DFT results

## stronalsite (Na2SrAl4Si4O16)
r²SCAN results
r2SCAN band gap without spin-orbit coupling: 5.49 eV